Simulation summary

hydroxylated monoclinic HfO₂(1̄11), with 2.3 terminal OH and 2.3 bridging OH per nm², reaction O-H* + ZrBr4 → O-ZrBr3* + HBr (first ligand exchange), slab area 1.31 nm² per cell | r²SCAN+rVV10 (remark: other bonds change too; so low a frequency is only rough) | lower bound on the transition state's imaginary frequency: 139 cm-1
otherwise hydrogen-covered, 2×1-reconstructed (001) surface of silicon, reaction GeCl3* + H* → GeCl2* + HCl(g) (elimination from an adsorbed fragment; the group's Cl leaves with the other site's H) at the two atoms of one dimer (Si-GeCl3 and Si-H), slab area 2.36 nm² per cell | r²SCAN+rVV10 (remark: the saddle may be that of another motion; so low a frequency is only rough) | lower bound on the transition state's imaginary frequency: 46 cm-1
hydroxylated α-Al₂O₃(0001) with 15.3 bridging OH/nm², reaction O-AlEt2* + H2O2 → O-AlEt(OEt)* + H2O (oxidant's insertion; following O-H* + AlEt3 → O-AlEt2* + C2H6; the grafted Al is bonded to one O and one OH of the surface), periodic surface cell, 1.37 nm² | r²SCAN+rVV10 | lower bound on the transition state's imaginary frequency: 278 cm-1
bare β-Ga2O3(010), etch step (*F)(*O)2(*OH)GaF2 → the surface without it + GaF3(g) (GaF3 leaving; once the site has reacted with 3 HF), 1.37 nm² cell | r²SCAN+rVV10 (remark: it's only for a move to another site; the saddle may be that of another motion; the surface is metastable, as it has a lower form; so low a frequency is only rough) | lower bound on the transition state's imaginary frequency: 56 cm-1